DFT results

Calculations on the (110) surface of Zr4CoAg [P4/mmm] (6.8 Å film) with DFT-PBEsol yield a calculated bandgap energy of 0.00 eV.
Calculations on the Hf-Pt-In compound HfPt4In [#11] with HISS yield a density of states N(E) averaged over approximately E_F ± 0.4 eV of 0.230 states/eV per atom.
Calculations on the La_Ba defect (next to 12 Ba) in ordered Ba0.75Sr0.25 [#187] (substituted fraction x = 1/27) with r2SCAN+SOC (remark: doubtful: it includes the strain energy of another functional's geometry) yield a substitution energy of 0.66 eV.
With DFT (LDA), we obtain for the titanium tin antimonide TiSnSb [#70] a density of states N(E) averaged over approximately E_F ± 0.4 eV of 0.647 states/eV per atom.
Calculations on the Pd-Pt-Cu compound PdPt3Cu4 [#229] with r2SCAN+SOC yield a heat of formation of -0.12 eV/atom.
Calculations on a (100)-oriented K3F2Br surface [#71] (6.4 Å thick film) with DFT-PBEsol yield an ionisation energy of 4.66 eV.
Calculations on the Zr-Pd-Ag compound ZrPdAg [#107] with hybrid DFT (HSE06) yield a calculated bandgap energy of 0.00 eV.
Calculations on Sc4Ir3RhPt4Zn4 [#215] with OFR2 yield a density of states N(E) averaged over approximately E_F ± 0.4 eV of 0.386 states/eV per atom.